Calculated properties

With r2SCAN, we obtain for trigonal K<sub>3</sub>Ag<sub>2</sub>PbF<sub>9</sub> [P-3m1] an orbital-resolved DOS at E<sub>F</sub> for Ag 4d (eV⁻¹ per Ag atom) of 1.15, an orbital-resolved DOS at E<sub>F</sub> for Pb 6s (eV⁻¹ per Pb atom) of 0.21, an orbital-resolved DOS at E<sub>F</sub> for Pb 6p (eV⁻¹ per Pb atom) of 0.026 and an orbital-resolved DOS at E<sub>F</sub> for F 2p (eV⁻¹ per F atom) of 0.17.
Calculations on monoclinic Fe<sub>2</sub>Ni<sub>5</sub>Pt<sub>5</sub> [C2/m] with r2SCAN yield an orbital-resolved DOS at E<sub>F</sub> for Fe 3d (eV⁻¹ per Fe atom) of 0.40, an orbital-resolved DOS at E<sub>F</sub> for Ni 3d (eV⁻¹ per Ni atom) of 0.97 and an orbital-resolved DOS at E<sub>F</sub> for Pt 5d (eV⁻¹ per Pt atom) of 0.40.
With r²SCAN+U, we obtain for Eu2Mo2O7 [R-3m] an orbital-resolved DOS at E<sub>F</sub> for Eu 5d (eV⁻¹ per Eu atom) of 0.031, an orbital-resolved DOS at E<sub>F</sub> for Eu 4f (eV⁻¹ per Eu atom) of 3.27, an orbital-resolved DOS at E<sub>F</sub> for Mo 4d (eV⁻¹ per Mo atom) of 0.063 and an orbital-resolved DOS at E<sub>F</sub> for O 2p (eV⁻¹ per O atom) of 0.099.
With r2SCAN, we obtain for orthorhombic Ca<sub>2</sub>InSi [Amm2] an orbital-resolved DOS at E<sub>F</sub> for Ca 3d (eV⁻¹ per Ca atom) of 0.20, an orbital-resolved DOS at E<sub>F</sub> for In 5s (eV⁻¹ per In atom) of 0.012, an orbital-resolved DOS at E<sub>F</sub> for In 5p (eV⁻¹ per In atom) of 0.32 and an orbital-resolved DOS at E<sub>F</sub> for Si 3p (eV⁻¹ per Si atom) of 0.18.
With r2SCAN, we obtain for tetragonal BaAu<sub>11</sub> [I4<sub>1</sub>/amd] an orbital-resolved DOS at E<sub>F</sub> for Ba 5d (eV⁻¹ per Ba atom) of 0.38 and an orbital-resolved DOS at E<sub>F</sub> for Au 5d (eV⁻¹ per Au atom) of 0.085.
With r2SCAN, we obtain for Ti2Ir3Zn [P4/mmm] an orbital-resolved DOS at E<sub>F</sub> for Ti 3d (eV⁻¹ per Ti atom) of 0.97, an orbital-resolved DOS at E<sub>F</sub> for Ir 5d (eV⁻¹ per Ir atom) of 0.40 and an orbital-resolved DOS at E<sub>F</sub> for Zn 3d (eV⁻¹ per Zn atom) of 0.008.
Calculations on La2Pt4In3Sn [P-4m2] with r2SCAN yield an orbital-resolved DOS at E<sub>F</sub> for La 5d (eV⁻¹ per La atom) of 0.84, an orbital-resolved DOS at E<sub>F</sub> for La 4f (eV⁻¹ per La atom) of 0.10, an orbital-resolved DOS at E<sub>F</sub> for Pt 5d (eV⁻¹ per Pt atom) of 0.25, an orbital-resolved DOS at E<sub>F</sub> for In 5s (eV⁻¹ per In atom) of 0.070, an orbital-resolved DOS at E<sub>F</sub> for In 5p (eV⁻¹ per In atom) of 0.54 and an orbital-resolved DOS at E<sub>F</sub> for Sn 5s (eV⁻¹ per Sn atom) of 0.024.
Calculations on Ti6NbSb [Amm2] with r2SCAN yield an orbital-resolved DOS at E<sub>F</sub> for Ti 3d (eV⁻¹ per Ti atom) of 0.79, an orbital-resolved DOS at E<sub>F</sub> for Nb 4d (eV⁻¹ per Nb atom) of 0.65, an orbital-resolved DOS at E<sub>F</sub> for Sb 5s (eV⁻¹ per Sb atom) of 0.023 and an orbital-resolved DOS at E<sub>F</sub> for Sb 5p (eV⁻¹ per Sb atom) of 0.086.
With r2SCAN, we obtain for tetragonal Ru<sub>4</sub>RhGa<sub>5</sub> [P4/mmm] an orbital-resolved DOS at E<sub>F</sub> for Ru 4d (eV⁻¹ per Ru atom) of 1.43, an orbital-resolved DOS at E<sub>F</sub> for Rh 4d (eV⁻¹ per Rh atom) of 0.40, an orbital-resolved DOS at E<sub>F</sub> for Ga 4s (eV⁻¹ per Ga atom) of 0.017 and an orbital-resolved DOS at E<sub>F</sub> for Ga 4p (eV⁻¹ per Ga atom) of 0.12.
Calculations on G-phase Ta<sub>6</sub>Ni<sub>16</sub>Ge<sub>7</sub> with r2SCAN yield an orbital-resolved DOS at E<sub>F</sub> for Ta 5d (eV⁻¹ per Ta atom) of 0.85, an orbital-resolved DOS at E<sub>F</sub> for Ni 3d (eV⁻¹ per Ni atom) of 0.64, an orbital-resolved DOS at E<sub>F</sub> for Ge 4s (eV⁻¹ per Ge atom) of 0.024 and an orbital-resolved DOS at E<sub>F</sub> for Ge 4p (eV⁻¹ per Ge atom) of 0.22.
Calculations on cubic Zr<sub>6</sub>CuAu [Pm-3] with r2SCAN yield an orbital-resolved DOS at E<sub>F</sub> for Zr 4d (eV⁻¹ per Zr atom) of 1.34, an orbital-resolved DOS at E<sub>F</sub> for Cu 3d (eV⁻¹ per Cu atom) of 0.19 and an orbital-resolved DOS at E<sub>F</sub> for Au 5d (eV⁻¹ per Au atom) of 0.14.
With r2SCAN, we obtain for Ag3Ga2Al6 [R-3m] an orbital-resolved DOS at E<sub>F</sub> for Ag 4d (eV⁻¹ per Ag atom) of 0.065, an orbital-resolved DOS at E<sub>F</sub> for Ga 4s (eV⁻¹ per Ga atom) of 0.12, an orbital-resolved DOS at E<sub>F</sub> for Ga 4p (eV⁻¹ per Ga atom) of 0.25 and an orbital-resolved DOS at E<sub>F</sub> for Al 3p (eV⁻¹ per Al atom) of 0.27.
Calculations on Ce2Fe2O3S2 [I4/mmm] with r2SCAN yield an orbital-resolved DOS at E<sub>F</sub> for Ce 5d (eV⁻¹ per Ce atom) of 0.039, an orbital-resolved DOS at E<sub>F</sub> for Ce 4f (eV⁻¹ per Ce atom) of 2.59, an orbital-resolved DOS at E<sub>F</sub> for Fe 3d (eV⁻¹ per Fe atom) of 0.29, an orbital-resolved DOS at E<sub>F</sub> for O 2p (eV⁻¹ per O atom) of 0.025 and an orbital-resolved DOS at E<sub>F</sub> for S 3p (eV⁻¹ per S atom) of 0.032.
With r2SCAN, we obtain for trigonal LaPaPt<sub>2</sub>Ge<sub>2</sub> [P-3m1] an orbital-resolved DOS at E<sub>F</sub> for La 5d (eV⁻¹ per La atom) of 0.34, an orbital-resolved DOS at E<sub>F</sub> for La 4f (eV⁻¹ per La atom) of 0.034, an orbital-resolved DOS at E<sub>F</sub> for Pa 6d (eV⁻¹ per Pa atom) of 0.51, an orbital-resolved DOS at E<sub>F</sub> for Pa 5f (eV⁻¹ per Pa atom) of 0.65, an orbital-resolved DOS at E<sub>F</sub> for Pt 5d (eV⁻¹ per Pt atom) of 0.065 and an orbital-resolved DOS at E<sub>F</sub> for Ge 4s (eV⁻¹ per Ge atom) of 0.004.
With r2SCAN, we obtain for rhombohedral CuNi<sub>2</sub>Co<sub>3</sub>S<sub>8</sub> [R3m] an orbital-resolved DOS at E<sub>F</sub> for Cu 3d (eV⁻¹ per Cu atom) of 0.28, an orbital-resolved DOS at E<sub>F</sub> for Ni 3d (eV⁻¹ per Ni atom) of 0.79, an orbital-resolved DOS at E<sub>F</sub> for Co 3d (eV⁻¹ per Co atom) of 0.53 and an orbital-resolved DOS at E<sub>F</sub> for S 3p (eV⁻¹ per S atom) of 0.39.
Calculations on rhombohedral Sr<sub>3</sub>Rh<sub>7</sub>P<sub>2</sub> [R-3m] with r2SCAN yield an orbital-resolved DOS at E<sub>F</sub> for Sr 4d (eV⁻¹ per Sr atom) of 0.32, an orbital-resolved DOS at E<sub>F</sub> for Rh 4d (eV⁻¹ per Rh atom) of 0.72 and an orbital-resolved DOS at E<sub>F</sub> for P 3p (eV⁻¹ per P atom) of 0.36.
With r2SCAN, we obtain for monoclinic FeAu<sub>5</sub> [C2/m] an orbital-resolved DOS at E<sub>F</sub> for Fe 3d (eV⁻¹ per Fe atom) of 0.96 and an orbital-resolved DOS at E<sub>F</sub> for Au 5d (eV⁻¹ per Au atom) of 0.095.
Calculations on tetragonal Zr<sub>5</sub>Ge<sub>3</sub> [I4/mcm] with r2SCAN yield an orbital-resolved DOS at E<sub>F</sub> for Zr 4d (eV⁻¹ per Zr atom) of 1.22, an orbital-resolved DOS at E<sub>F</sub> for Ge 4s (eV⁻¹ per Ge atom) of 0.017 and an orbital-resolved DOS at E<sub>F</sub> for Ge 4p (eV⁻¹ per Ge atom) of 0.17.
With r2SCAN, we obtain for monoclinic CaMn<sub>3</sub>N<sub>3</sub> [P2<sub>1</sub>/m] an orbital-resolved DOS at E<sub>F</sub> for Ca 3d (eV⁻¹ per Ca atom) of 0.053, an orbital-resolved DOS at E<sub>F</sub> for Mn 3d (eV⁻¹ per Mn atom) of 0.34 and an orbital-resolved DOS at E<sub>F</sub> for N 2p (eV⁻¹ per N atom) of 0.17.
With r2SCAN, we obtain for orthorhombic IrAl<sub>2</sub> [Cmcm] an orbital-resolved DOS at E<sub>F</sub> for Ir 5d (eV⁻¹ per Ir atom) of 0.17 and an orbital-resolved DOS at E<sub>F</sub> for Al 3p (eV⁻¹ per Al atom) of 0.13.
Calculations on tetragonal Ti<sub>2</sub>VRu<sub>3</sub> [P4/mmm] with r2SCAN yield an orbital-resolved DOS at E<sub>F</sub> for Ti 3d (eV⁻¹ per Ti atom) of 0.20, an orbital-resolved DOS at E<sub>F</sub> for V 3d (eV⁻¹ per V atom) of 0.97 and an orbital-resolved DOS at E<sub>F</sub> for Ru 4d (eV⁻¹ per Ru atom) of 0.21.
With r2SCAN, we obtain for orthorhombic CeAuAl [Pnma] an orbital-resolved DOS at E<sub>F</sub> for Ce 5d (eV⁻¹ per Ce atom) of 0.94, an orbital-resolved DOS at E<sub>F</sub> for Ce 4f (eV⁻¹ per Ce atom) of 0.85, an orbital-resolved DOS at E<sub>F</sub> for Au 5d (eV⁻¹ per Au atom) of 0.10 and an orbital-resolved DOS at E<sub>F</sub> for Al 3p (eV⁻¹ per Al atom) of 0.71.
With r2SCAN, we obtain for Au2Ga3 [P-3m1] an orbital-resolved DOS at E<sub>F</sub> for Au 5d (eV⁻¹ per Au atom) of 0.10, an orbital-resolved DOS at E<sub>F</sub> for Ga 4s (eV⁻¹ per Ga atom) of 0.12 and an orbital-resolved DOS at E<sub>F</sub> for Ga 4p (eV⁻¹ per Ga atom) of 0.30.
With r2SCAN, we obtain for cubic TaFeRhGa [F-43m] an orbital-resolved DOS at E<sub>F</sub> for Ta 5d (eV⁻¹ per Ta atom) of 0.28, an orbital-resolved DOS at E<sub>F</sub> for Fe 3d (eV⁻¹ per Fe atom) of 0.43, an orbital-resolved DOS at E<sub>F</sub> for Rh 4d (eV⁻¹ per Rh atom) of 0.27, an orbital-resolved DOS at E<sub>F</sub> for Ga 4s (eV⁻¹ per Ga atom) of 0.012 and an orbital-resolved DOS at E<sub>F</sub> for Ga 4p (eV⁻¹ per Ga atom) of 0.14.